r2SCAN predicts that Tl3Mn4As4 in I4/mmm has a magnetisation μ0M in r2SCAN of 0.00 T.